First-principles data

breaking of the Sn-O bond in a cluster model of SnO2, Sn(OH)3-OSn(OH)3, on reaction with OH⁻ in the aqueous phase, 4 additional explicit water molecules, 1 M etchant, hydrolysis
functional: LC-ωPBE-D3(BJ)/SMD//B3LYP-D4
remark: this method missed its lab check; includes the metal's uptake of water; the metal may hold too few waters; forms with a further bridge, which can be much lower, were left out
G_rel of the reactant complex (RC) at 25 °C, with the infinitely separated reactants set to zero: -124.5 kJ mol⁻¹
ΔG‡ (Sn–O cleavage, 25 °C, vs. separated reactants): -80.7 kJ mol⁻¹
ΔG of the product complex vs. separated reactants (25 °C): -95.1 kJ mol⁻¹

aqueous cleavage of the Si-C bond of Si(OH)3-CH2OH (a cluster model of a low-k film, as made or after a plasma) by HF2⁻, plus 3 explicit H2O, etchant conc. 1 M, proceeding associatively
functional: PBE0-D3(BJ)/SMD//B3LYP-D4
remark: this method missed its lab check
G_rel of the reactant complex (RC) at 25 °C, with the infinitely separated reactants set to zero: 12.3 kJ mol⁻¹
ΔG of TS1 for Si-F bond formation at 25 °C with respect to the separate reactants: 48.9 kJ mol⁻¹
relative Gibbs energy of the intermediate adduct (25 °C, separated reactants taken as zero): 25.9 kJ mol⁻¹
Gibbs free energy of TS2 (Si–C bond cleavage with H transfer) relative to the separated reactants at 25 °C: 139.7 kJ mol⁻¹
ΔG of the product complex vs. separated reactants (25 °C): -112.1 kJ mol⁻¹

breaking of the Si-O bond in a cluster model of SiO2, Si(OH)2F-OSi(OH)3, on reaction with HF in the aqueous phase, plus 3 explicit H2O, etchant conc. 1 M, proceeding associatively
functional: ωB97M-V/SMD//B3LYP-D4
remark: this method missed its lab check
G_rel of the reactant complex (RC) at 25 °C, with the infinitely separated reactants set to zero: 11.6 kJ mol⁻¹
ΔG of TS1 for Si-F bond formation at 25 °C with respect to the separate reactants: 37.1 kJ mol⁻¹
Gibbs free energy of the first intermediate (adduct) relative to the separated reactants at 25 °C: 16.1 kJ mol⁻¹
ΔG of TS2 vs. separated reactants (H transfer, 25 °C): 33.9 kJ mol⁻¹
Gibbs free energy of the second intermediate (adduct) relative to the separated reactants at 25 °C: 32.2 kJ mol⁻¹
ΔG‡ for Si-O bond cleavage via TS3 measured from the separated reactants at 25 °C: 34.5 kJ mol⁻¹

Si–O bond-breaking reaction of water with SiF3-OSiH3 (a cluster mimicking SiO2) promoted by H2PO4⁻(aq), plus 3 explicit H2O, etchant conc. 1 M, proceeding associatively
functional: ωB97M-V/SMD//B3LYP-D4
remark: this method missed its lab check
G_rel of the reactant complex (RC) at 25 °C, with the infinitely separated reactants set to zero: 20.6 kJ mol⁻¹
ΔG of TS1 for Si-O bond formation at 25 °C with respect to the separate reactants: 30.1 kJ mol⁻¹
Gibbs free energy of the first intermediate (adduct) relative to the separated reactants at 25 °C: 3.7 kJ mol⁻¹
Gibbs free energy of the second intermediate (adduct) relative to the separated reactants at 25 °C: -15.1 kJ mol⁻¹
Int3 adduct free energy vs. free reactants (25 °C): 14.5 kJ mol⁻¹
fourth transition-state free energy with respect to infinitely separated reactants (silicon–oxygen bond cleavage, 25 °C): 32.8 kJ mol⁻¹

F⁻-mediated Si–Si scission of SiH(GeH3)2-SiH3 (a cluster representing SiGe) in aqueous medium, plus 3 explicit H2O, etchant conc. 1 M, proceeding associatively
functional: r2SCAN-D4/SMD//B3LYP-D4
remark: this method missed its lab check
G_rel of the reactant complex (RC) at 25 °C, with the infinitely separated reactants set to zero: 36.7 kJ mol⁻¹
Gibbs free energy of the first intermediate (adduct) relative to the separated reactants at 25 °C: 50.0 kJ mol⁻¹
ΔG of the second intermediate vs. separated reactants (bond broken, new group bound to the center, 25 °C): 109.2 kJ mol⁻¹
ΔG(25 °C) for separated reactants → TS3 (H transfer accompanying Si–O formation): 112.6 kJ mol⁻¹
ΔG of the product complex vs. separated reactants (25 °C): -14.3 kJ mol⁻¹

hydrolysis of the Si–O bond in the SiO2 cluster model SiF3-OSi(OH)F2 by H2O in aqueous solution, associative route in pure H₂O, 3 explicit waters in addition to the reactants
functional: r2SCAN-D4/SMD//B3LYP-D4
remark: this method missed its lab check
G_rel of the reactant complex (RC) at 25 °C, with the infinitely separated reactants set to zero: 5.5 kJ mol⁻¹
Gibbs free energy of the first intermediate (adduct) relative to the separated reactants at 25 °C: -12.3 kJ mol⁻¹
ΔG of TS2 vs. separated reactants (H transfer, 25 °C): -13.8 kJ mol⁻¹
Gibbs free energy of the second intermediate (adduct) relative to the separated reactants at 25 °C: -16.1 kJ mol⁻¹
Gibbs free energy of TS3 (Si-O bond cleavage and H transfer) relative to the separated reactants at 25 °C: 9.6 kJ mol⁻¹
ΔG of the product complex vs. separated reactants (25 °C): -2.3 kJ mol⁻¹

aqueous cleavage of the Zn-O bond of Zn(OH)(H2O)2-OZn(OH)(H2O)2 (a cluster model of an oxide of In, Ga, Zn or Sn, such as IGZO or ITO) by water, hydrolysis pathway, in pure water, 3 extra water molecules treated explicitly
functional: LC-ωPBE-D3(BJ)/SMD//B3LYP-D4
remark: this method missed its lab check; includes the metal's uptake of water; the metal may hold too few waters; forms with a further bridge, which can be much lower, were left out
G_rel of the reactant complex (RC) at 25 °C, with the infinitely separated reactants set to zero: -10.5 kJ mol⁻¹
ΔG‡ (Zn–O cleavage, 25 °C, vs. separated reactants): 28.5 kJ mol⁻¹
ΔG of the product complex vs. separated reactants (25 °C): -0.1 kJ mol⁻¹

aqueous cleavage of the Si-O bond of Si(OH)3-OCH3 (a cluster model of deposited SiO2) by OH⁻, plus 3 explicit H2O, etchant conc. 1 M, proceeding associatively
functional: PBE0-D3(BJ)/SMD//B3LYP-D4
remark: this method missed its lab check
G_rel of the reactant complex (RC) at 25 °C, with the infinitely separated reactants set to zero: -9.9 kJ mol⁻¹
ΔG of TS1 for Si-O bond formation at 25 °C with respect to the separate reactants: 42.0 kJ mol⁻¹
relative Gibbs energy of the intermediate adduct (25 °C, separated reactants taken as zero): 13.9 kJ mol⁻¹
Gibbs free energy of TS2 (Si–O bond cleavage) relative to the separated reactants at 25 °C: 34.9 kJ mol⁻¹
ΔG of the product complex vs. separated reactants (25 °C): -15.4 kJ mol⁻¹

aqueous scission of the germanium–oxygen bond in GeH2(SiH3)-OH (a molecular model for SiGe) by HF in the presence of H3O⁺, with 3 extra water molecules treated explicitly, 1 mol L⁻¹ preassembled etchant, via an associative pathway
functional: r2SCAN-D4/SMD//B3LYP-D4
remark: this method missed its lab check
G_rel of the reactant complex (RC) at 25 °C, with the infinitely separated reactants set to zero: 14.2 kJ mol⁻¹
relative Gibbs energy of the intermediate adduct (25 °C, separated reactants taken as zero): 9.7 kJ mol⁻¹
ΔG of the product complex vs. separated reactants (25 °C): 5.3 kJ mol⁻¹

F⁻-induced Si–N bond scission in Si(NHSiH3)2(NH2)-NH2 (a cluster representing silicon nitride) in water, plus 3 explicit H2O, etchant conc. 1 M, proceeding associatively
functional: DLPNO-CCSD(T)/CBS//B3LYP-D4 plus ωB97M-V/SMD solvation
remark: this method missed its lab check
G_rel of the reactant complex (RC) at 25 °C, with the infinitely separated reactants set to zero: 29.1 kJ mol⁻¹
ΔG of TS1 for Si-F bond formation at 25 °C with respect to the separate reactants: 61.3 kJ mol⁻¹
Gibbs free energy of the first intermediate (adduct) relative to the separated reactants at 25 °C: 47.5 kJ mol⁻¹
Gibbs free energy of the second intermediate (adduct) relative to the separated reactants at 25 °C: 37.1 kJ mol⁻¹
ΔG‡ for Si-N bond cleavage via TS3 measured from the separated reactants at 25 °C: 65.6 kJ mol⁻¹
ΔG of the product complex vs. separated reactants (25 °C): -0.1 kJ mol⁻¹

aqueous cleavage of the Si-O bond of Si(CH3)3-OSi(OH)3 (a cluster model of a silylated oxide or low-k film) by water (helped by ethylenediamine), plus 3 explicit H2O, etchant conc. 1 M, proceeding associatively
functional: PBE0-D3(BJ)/SMD//B3LYP-D4
remark: this method missed its lab check
G_rel of the reactant complex (RC) at 25 °C, with the infinitely separated reactants set to zero: -5.1 kJ mol⁻¹
ΔG of TS1 for Si-O bond formation at 25 °C with respect to the separate reactants: 89.4 kJ mol⁻¹
relative Gibbs energy of the intermediate adduct (25 °C, separated reactants taken as zero): 77.9 kJ mol⁻¹
Gibbs free energy of TS2 (Si–O bond cleavage) relative to the separated reactants at 25 °C: 79.1 kJ mol⁻¹
ΔG of the product complex vs. separated reactants (25 °C): 9.9 kJ mol⁻¹

the aqueous cleavage of the Al-O bond of AlF2(H2O)-OAl(OH)2(H2O) (a cluster model of Al2O3) by OH⁻, 3 further explicit waters, etchant at 1 mol/L, hydrolysis
functional: PBE0-D3(BJ)/SMD//B3LYP-D4
remark: this method missed its lab check; includes the metal's uptake of water; the metal may hold too few waters; forms with a further bridge, which can be much lower, were left out
G_rel of the reactant complex (RC) at 25 °C, with the infinitely separated reactants set to zero: -60.8 kJ mol⁻¹
ΔG‡ (Al–O cleavage, 25 °C, vs. separated reactants): -40.1 kJ mol⁻¹
ΔG of the product complex vs. separated reactants (25 °C): -59.8 kJ mol⁻¹

aqueous cleavage of the Si-Cl bond of Si(SiH3)3-Cl (a cluster model of silicon after a halogen's etch) by water (helped by NH4⁺), extra explicit H2O: 3, etchant: 1 mol/L, pathway: direct, no adduct
functional: ωB97M-V/C-PCM//B3LYP-D4
remark: this method missed its lab check
G_rel of the reactant complex (RC) at 25 °C, with the infinitely separated reactants set to zero: 34.5 kJ mol⁻¹
Gibbs energy of activation Δ‡G at 25 °C referenced to the separated reactants (Si–O bond making, Si–Cl bond breaking, hydrogen transfer): 53.1 kJ mol⁻¹
ΔG of the product complex vs. separated reactants (25 °C): 28.8 kJ mol⁻¹

Si-Si bond oxidation by H2O2 in water (silicon cluster model SiH2F-SiH3), with 3 extra water molecules treated explicitly, 1 mol L⁻¹ etchant, oxidation via a multistep mechanism
functional: r2SCAN-D4/SMD//B3LYP-D4
remark: this method missed its lab check
G_rel of the reactant complex (RC) at 25 °C, with the infinitely separated reactants set to zero: 22.3 kJ mol⁻¹
free energy of activation from the separated reactants to the first transition state at 25 °C (Si–O bond formation with 2 hydrogen transfers): 34.0 kJ mol⁻¹
relative Gibbs energy of the intermediate adduct (25 °C, separated reactants taken as zero): 30.2 kJ mol⁻¹
Gibbs energy of the second transition state relative to the separated reactants (2 Si-O bonds form, Si-Si breaks, O-O breaks and 2 H transfers, 25 °C): 38.5 kJ/mol
ΔG of the product complex vs. separated reactants (25 °C): -499.8 kJ mol⁻¹

hydrolysis of the Si–Ge bond in the SiGe cluster model SiH2F-GeH3 by H2O in aqueous solution, associative route in pure H₂O, 3 explicit waters in addition to the reactants
functional: LC-ωPBE-D3(BJ)/SMD//B3LYP-D4
remark: this method missed its lab check
G_rel of the reactant complex (RC) at 25 °C, with the infinitely separated reactants set to zero: 20.8 kJ mol⁻¹
Gibbs free energy of the first intermediate (adduct) relative to the separated reactants at 25 °C: 63.6 kJ mol⁻¹
Gibbs free energy of TS2 (Si–Ge bond cleavage) relative to the separated reactants at 25 °C: 88.2 kJ mol⁻¹
ΔG of the second intermediate vs. separated reactants (bond broken, new group bound to the center, 25 °C): 74.6 kJ mol⁻¹
TS3 Gibbs energy vs. free reactants (2 H transfers, 25 °C): 70.4 kJ mol⁻¹
ΔG of the product complex vs. separated reactants (25 °C): -72.8 kJ mol⁻¹

Ge–O bond cleavage in Ge(OH)3-OSi(OH)3, a cluster model of oxidized SiGe, via acidic hydrolysis with H3O⁺ in aqueous solution, plus 3 explicit H2O, etchant conc. 1 M, proceeding associatively
functional: ωB97M-V/SMD//B3LYP-D4
remark: this method missed its lab check; probably too high, as the hydronium must stay beside the bond
G_rel of the reactant complex (RC) at 25 °C, with the infinitely separated reactants set to zero: 23.6 kJ mol⁻¹
Gibbs free energy of the first intermediate (adduct) relative to the separated reactants at 25 °C: 46.2 kJ mol⁻¹
Gibbs free energy of the second intermediate (adduct) relative to the separated reactants at 25 °C: 63.6 kJ mol⁻¹
ΔG of the product complex vs. separated reactants (25 °C): 39.2 kJ mol⁻¹

Si–N bond-breaking step in wet etching of silicon nitride by aqueous OH⁻ (Si(OH)-NH at one corner of a Si4(NH)6 cage cluster, H at the others), plus 3 explicit H2O, etchant conc. 1 M, proceeding associatively
functional: ωB97M-V/SMD//B3LYP-D4
remark: this method missed its lab check
G_rel of the reactant complex (RC) at 25 °C, with the infinitely separated reactants set to zero: -10.3 kJ mol⁻¹
G(TS1) − G(separated reactants) for Si–O bond formation with H transfer at 25 °C: 48.7 kJ mol⁻¹
relative Gibbs energy of the intermediate adduct (25 °C, separated reactants taken as zero): 21.4 kJ mol⁻¹
ΔG_TS2 (Si-N breaking + 2 H transfers, T = 25 °C, relative to the free reactants): 34.8 kJ mol⁻¹
ΔG of the product complex vs. separated reactants (25 °C): -101.1 kJ mol⁻¹

aqueous cleavage of the Si-O bond of Si(CH3)(OH)2-OSiH3 (a cluster model of a low-k organosilicate) by NH2OH (by its O), plus 3 explicit H2O, etchant conc. 1 M, proceeding associatively
functional: LC-ωPBE-D3(BJ)/SMD//B3LYP-D4
remark: this method missed its lab check
G_rel of the reactant complex (RC) at 25 °C, with the infinitely separated reactants set to zero: 19.5 kJ mol⁻¹
ΔG of TS1 for Si-O bond formation at 25 °C with respect to the separate reactants: 53.8 kJ mol⁻¹
relative Gibbs energy of the intermediate adduct (25 °C, separated reactants taken as zero): 51.7 kJ mol⁻¹
Gibbs free energy of TS2 (Si–O bond cleavage) relative to the separated reactants at 25 °C: 100.3 kJ mol⁻¹
ΔG of the product complex vs. separated reactants (25 °C): 42.4 kJ mol⁻¹

Si(OH)3-NH2 + HF reaction in water (Si–N bond breaking, silicon nitride cluster model), plus 3 explicit H2O, etchant conc. 1 M, proceeding associatively
functional: ωB97M-V/C-PCM//B3LYP-D4
remark: this method missed its lab check
G_rel of the reactant complex (RC) at 25 °C, with the infinitely separated reactants set to zero: 2.9 kJ mol⁻¹
ΔG of TS1 for Si-F bond formation at 25 °C with respect to the separate reactants: 11.0 kJ mol⁻¹
relative Gibbs energy of the intermediate adduct (25 °C, separated reactants taken as zero): -44.9 kJ mol⁻¹
Gibbs free energy of TS2 (Si–N bond cleavage) relative to the separated reactants at 25 °C: -26.4 kJ mol⁻¹
ΔG of the product complex vs. separated reactants (25 °C): -47.3 kJ mol⁻¹

aqueous-phase silicon–nitrogen bond scission by H3PO4 in silicon oxynitride modeled as the Si(NHSiH3)(OSiH3)(OH)-NHSiH3 cluster, plus 3 explicit H2O, etchant conc. 1 M, proceeding associatively
functional: PBE0-D3(BJ)/SMD//B3LYP-D4
remark: this method missed its lab check
G_rel of the reactant complex (RC) at 25 °C, with the infinitely separated reactants set to zero: 20.6 kJ mol⁻¹
ΔG of TS1 for Si-O bond formation at 25 °C with respect to the separate reactants: 44.9 kJ mol⁻¹
relative Gibbs energy of the intermediate adduct (25 °C, separated reactants taken as zero): 5.6 kJ mol⁻¹
Gibbs free energy of TS2 (Si–N bond cleavage) relative to the separated reactants at 25 °C: 21.8 kJ mol⁻¹
ΔG of the product complex vs. separated reactants (25 °C): -31.6 kJ mol⁻¹

the aqueous cleavage of the Si-N bond of Si(NH2)3-N(SiH3)2 (a cluster model of silicon nitride) by HF2⁻, 3 further explicit waters, etchant at 1 mol/L, associative path
functional: ωB97M-V/C-PCM//B3LYP-D4
remark: this method missed its lab check
G_rel of the reactant complex (RC) at 25 °C, with the infinitely separated reactants set to zero: 35.0 kJ mol⁻¹
ΔG of TS1 for Si-F bond formation at 25 °C with respect to the separate reactants: 54.1 kJ mol⁻¹
relative Gibbs energy of the intermediate adduct (25 °C, separated reactants taken as zero): 3.8 kJ mol⁻¹
ΔG‡ of the second TS (Si–N scission with H transfer, 25 °C) measured from the separated reactants: 93.6 kJ mol⁻¹
ΔG of the product complex vs. separated reactants (25 °C): -23.3 kJ mol⁻¹

the aqueous cleavage of the Si-Si bond of SiH(SiH3)2-SiH3 (a cluster model of silicon) by water (helped by H3PO4), 3 further explicit waters, etchant at 1 mol/L, associative path
functional: LC-ωPBE-D3(BJ)/SMD//B3LYP-D4
remark: this method missed its lab check
G_rel of the reactant complex (RC) at 25 °C, with the infinitely separated reactants set to zero: 24.3 kJ mol⁻¹
relative Gibbs energy of the intermediate adduct (25 °C, separated reactants taken as zero): 153.0 kJ mol⁻¹
ΔG(separated reactants → TS2) at 25 °C (H transfer with Si–Si bond breaking): 171.1 kJ mol⁻¹
ΔG of the product complex vs. separated reactants (25 °C): -15.7 kJ mol⁻¹

breaking of the Si-O bond in a cluster model of SiO2, Si(OH)3-OSiH3, on reaction with HF2⁻ in the aqueous phase, 1 further explicit water, etchant at 1 mol/L, associative path
functional: LC-ωPBE-D3(BJ)/SMD//B3LYP-D4
remark: this method missed its lab check; with so few waters the separated reactants lie too high, so the etchant seems too reactive
G_rel of the reactant complex (RC) at 25 °C, with the infinitely separated reactants set to zero: 12.9 kJ mol⁻¹
ΔG of TS1 for Si-F bond formation at 25 °C with respect to the separate reactants: 44.1 kJ mol⁻¹
relative Gibbs energy of the intermediate adduct (25 °C, separated reactants taken as zero): 30.4 kJ mol⁻¹
ΔG‡ of the second TS (Si–O scission with H transfer, 25 °C) measured from the separated reactants: 46.6 kJ mol⁻¹
ΔG of the product complex vs. separated reactants (25 °C): 18.2 kJ mol⁻¹

Si-O cleavage by aqueous HF/H3PO4 in a Si(OSiH3)(OH)2-OSiH3 cluster representing SiO2, with 3 extra water molecules treated explicitly, 1 mol L⁻¹ preassembled etchant, via an associative pathway
functional: ωB97M-V/C-PCM//B3LYP-D4
remark: this method missed its lab check
G_rel of the reactant complex (RC) at 25 °C, with the infinitely separated reactants set to zero: 31.9 kJ mol⁻¹
G(TS1) − G(separated reactants) for Si–F bond formation with H transfer at 25 °C: 67.4 kJ mol⁻¹
Gibbs free energy of the first intermediate (adduct) relative to the separated reactants at 25 °C: 56.4 kJ mol⁻¹
Gibbs free energy of the second intermediate (adduct) relative to the separated reactants at 25 °C: 49.6 kJ mol⁻¹
ΔG‡ for Si-O bond cleavage via TS3 measured from the separated reactants at 25 °C: 45.8 kJ mol⁻¹
ΔG of the product complex vs. separated reactants (25 °C): 38.7 kJ mol⁻¹

cleavage of the Si–Si bond in the Si cluster model SiH2(OH)-Si(OH)3 by aqueous HF2⁻, plus 3 explicit H2O, etchant conc. 1 M, proceeding associatively
functional: ωB97M-V/C-PCM//B3LYP-D4
remark: this method missed its lab check
G_rel of the reactant complex (RC) at 25 °C, with the infinitely separated reactants set to zero: -0.3 kJ mol⁻¹
G(TS1) − G(separated reactants) for Si–F bond formation with H transfer at 25 °C: 54.7 kJ mol⁻¹
Gibbs free energy of the first intermediate (adduct) relative to the separated reactants at 25 °C: -0.4 kJ mol⁻¹
ΔG_TS2 relative to the free reactants (Si-F bond forming, T = 25 °C): 73.0 kJ mol⁻¹
Gibbs free energy of the second intermediate (adduct) relative to the separated reactants at 25 °C: 37.9 kJ mol⁻¹
Gibbs energy of the third transition state relative to the separated reactants (Si-Si breaks, 25 °C): 72.0 kJ/mol

acid hydrolysis of the Si–N bond of Si(OH)2-NH in the Si(OH)2NH(SiH2NH) ring (silicon nitride cluster model) with H3O⁺ in aqueous solution, plus 3 explicit H2O, etchant conc. 1 M, proceeding associatively
functional: r2SCAN-D4/SMD//B3LYP-D4
remark: this method missed its lab check
G_rel of the reactant complex (RC) at 25 °C, with the infinitely separated reactants set to zero: -3.2 kJ mol⁻¹
ΔG of TS1 for Si-O bond formation at 25 °C with respect to the separate reactants: 8.0 kJ mol⁻¹
Gibbs free energy of the first intermediate (adduct) relative to the separated reactants at 25 °C: -34.3 kJ mol⁻¹
Gibbs free energy of the second intermediate (adduct) relative to the separated reactants at 25 °C: -31.9 kJ mol⁻¹
ΔG of the product complex vs. separated reactants (25 °C): -114.8 kJ mol⁻¹

F⁻ attack on GeH3-H in water with cleavage of the Ge–H bond, extra explicit H2O: 3, etchant: 1 mol/L, pathway: direct, no adduct
functional: DLPNO-CCSD(T)/CBS//B3LYP-D4 plus ωB97M-V/SMD solvation
remark: this method missed its lab check
G_rel of the reactant complex (RC) at 25 °C, with the infinitely separated reactants set to zero: 30.4 kJ mol⁻¹
Gibbs energy of the activated complex minus that of the isolated reactants at 25 °C (Ge–F formation and Ge–H rupture with transfer of hydrogen): 185.4 kJ mol⁻¹
ΔG of the product complex vs. separated reactants (25 °C): 48.9 kJ mol⁻¹

breaking of the Si-Ge bond in a cluster model of SiGe, Si(SiH3)2(OH)-GeH3, on reaction with HF in the aqueous phase, plus 3 explicit H2O, etchant conc. 1 M, proceeding associatively
functional: ωB97M-V/C-PCM//B3LYP-D4
remark: this method missed its lab check
G_rel of the reactant complex (RC) at 25 °C, with the infinitely separated reactants set to zero: 24.0 kJ mol⁻¹
free energy of activation from the separated reactants to the first transition state at 25 °C (Si–F bond formation with 2 hydrogen transfers): 65.2 kJ mol⁻¹
Gibbs free energy of the first intermediate (adduct) relative to the separated reactants at 25 °C: 61.9 kJ mol⁻¹
Gibbs free energy of TS2 (Si–Ge bond cleavage) relative to the separated reactants at 25 °C: 84.8 kJ mol⁻¹
ΔG of the second intermediate vs. separated reactants (bond broken, new group bound to the center, 25 °C): 69.4 kJ mol⁻¹
ΔG of the product complex vs. separated reactants (25 °C): -66.5 kJ mol⁻¹

breaking of the silicon–oxygen bond of SiF3-OSi(OH)3, a cluster mimicking SiO2, by the F⁻ anion with the NH4⁺ cation in water, with 3 extra water molecules treated explicitly, 1 mol L⁻¹ preassembled etchant, via an associative pathway
functional: r2SCAN-D4/SMD//B3LYP-D4
remark: this method missed its lab check
G_rel of the reactant complex (RC) at 25 °C, with the infinitely separated reactants set to zero: -1.0 kJ mol⁻¹
ΔG of TS1 for Si-F bond formation at 25 °C with respect to the separate reactants: 4.1 kJ mol⁻¹
Gibbs free energy of the first intermediate (adduct) relative to the separated reactants at 25 °C: -40.0 kJ mol⁻¹
ΔG_TS2 relative to the free reactants (Si-O bond forming, T = 25 °C): -17.7 kJ mol⁻¹
Gibbs free energy of the second intermediate (adduct) relative to the separated reactants at 25 °C: -33.6 kJ mol⁻¹
Int3 adduct free energy vs. free reactants (25 °C): -8.7 kJ mol⁻¹

aqueous-phase Si–O hydrolysis of the borosilicate glass model Si(OH)3–OB(OH)2 with H3O⁺ as the acid, plus 3 explicit H2O, etchant conc. 1 M, proceeding associatively
functional: ωB97M-V/SMD//B3LYP-D4
remark: this method missed its lab check; probably too high, as the hydronium must stay beside the bond
G_rel of the reactant complex (RC) at 25 °C, with the infinitely separated reactants set to zero: 32.1 kJ mol⁻¹
G(TS1) − G(separated reactants) for Si–O bond formation with H transfer at 25 °C: 82.2 kJ mol⁻¹
relative Gibbs energy of the intermediate adduct (25 °C, separated reactants taken as zero): 68.5 kJ mol⁻¹
ΔG‡ of the second TS (Si–O scission with H transfer, 25 °C) measured from the separated reactants: 82.6 kJ mol⁻¹
ΔG of the product complex vs. separated reactants (25 °C): 37.5 kJ mol⁻¹

aqueous cleavage of the Sn-O bond of Sn(OH)3-OSn(OH)2CH3 (a cluster model of a tin-oxo resist) by F⁻, with 3 extra explicit water molecules and 1 M etchant, route where the new group first attaches to the metal
functional: LC-ωPBE-D3(BJ)/SMD//B3LYP-D4
remark: this method missed its lab check; includes the metal's uptake of water; the metal may hold too few waters; forms with a further bridge, which can be much lower, were left out
G_rel of the reactant complex (RC) at 25 °C, with the infinitely separated reactants set to zero: -13.8 kJ mol⁻¹
G(TS1) − G(separated reactants) for Sn–F bond formation with H transfer at 25 °C: -0.3 kJ mol⁻¹
ΔG(separated reactants → intermediate) at 25 °C, with the bond still intact and a new ligand other than water on the metal: -59.2 kJ mol⁻¹
Gibbs free energy of TS2 (Sn–O bond cleavage) relative to the separated reactants at 25 °C: -9.7 kJ mol⁻¹
ΔG of the product complex vs. separated reactants (25 °C): -25.4 kJ mol⁻¹

etch reaction in which HCl in water breaks the Zn-O bond of Zn(OH)(H2O)2-OIn(OH)2(H2O) (a cluster mimicking IGZO, ITO or another oxide of In, Ga, Zn or Sn), 3 extra explicit H2O, [preassociated etchant] = 1 M, via initial coordination of the entering group to the metal
functional: ωB97M-V/SMD//B3LYP-D4
remark: this method missed its lab check; includes the metal's uptake of water; the metal may hold too few waters; forms with a further bridge, which can be much lower, were left out
G_rel of the reactant complex (RC) at 25 °C, with the infinitely separated reactants set to zero: -56.4 kJ mol⁻¹
ΔG of TS1 for Zn-Cl bond formation at 25 °C with respect to the separate reactants: -51.0 kJ mol⁻¹
ΔG(separated reactants → intermediate) at 25 °C, with the bond still intact and a new ligand other than water on the metal: -80.0 kJ mol⁻¹
Gibbs free energy of TS2 (Zn–O bond cleavage) relative to the separated reactants at 25 °C: -52.2 kJ mol⁻¹
ΔG of the product complex vs. separated reactants (25 °C): -71.7 kJ mol⁻¹